Computed values

With r²SCAN on HSE06 geometries, we obtain for aluminum-site zirconium in wurtzite AlN (charge 0, spin 1/2, about Cs symmetry, nucleus: N with 3 Al at 1.85 to 1.87 Å and 1 Zr at 2.13 Å, 2.13 Å from the atom with the most spin) (remark: in a test radical the isotropic part was over 25% off the all-electron value) an isotropic ¹⁴N hyperfine coupling a of 1.67 MHz and an axial ¹⁴N hyperfine coupling b (A∥ = a + 2b) of 2.05 MHz.